Simulation summary

## CeIrCd2 (Cmcm)
r²SCAN results
remark: the magnetic order is undecided
magnetic moment: 0.0 μ_B/atom

## O4 Pb2 Ti1 (Pnma, orthorhombic)
r²SCAN results
formation energy: -2.1 eV/atom

## C2 Ge2 Nb1 Ti3 (P3m1, trigonal)
r²SCAN results
B0: 176 GPa

## As1 N1 Sr2 Zn1 (P4/mmm, tetragonal)
r2SCAN+rVV10 results
shear modulus G: 46 GPa
Young's modulus (Y): 112 GPa

## Ti2AsTe2 (R-3m)
GGA-PBEsol results
logarithmic average phonon frequency ω_log: 18.2 meV
electron–phonon coupling constant times mean square phonon energy: 156 meV²

## cubic ZrOS
HSE06 results
calculated Eg (direct): 4.24 eV

## In2 O6 Sr3 (I4/mmm, tetragonal)
r²SCAN results
calculated density: 5.65 g/cm³
energy relative to competing phases: 81 meV per atom
E_coh: 4.90 eV/atom

## La4 Te7 Y1(20-3) (C2/m, monoclinic)
r2SCAN+rVV10 results
γ_surf: 0.6 J m⁻²